1. nitryl fluoride (NO2F) (Cmcm): the Bethe-Salpeter equation for an X-ray absorption spectrum (on r2SCAN's bands) F K-edge XANES first-peak cross section (BSE) 3.77 Mb
2. nitrogen trifluoride (NF3) (P63): the Bethe-Salpeter equation for an X-ray absorption spectrum (on r2SCAN's bands) F K-edge XANES first-peak cross section (BSE) 4.80 Mb